{"formula": "Sc2CO", "sg": "#59", "xc": "r2SCAN", "N_3d(EF) of Sc in states/(eV·Sc atom)": 0.022, "N_2p(EF) of C in states/(eV·C atom)": 0.027, "N_2p(EF) of O in states/(eV·O atom)": 0.005}
{"formula": "Sr2PdPt2", "sg": "Immm", "xc": "r2SCAN", "CIELAB lightness": 70, "a*": 2, "color parameter b*": -4, "C* (CIELAB color)": 4}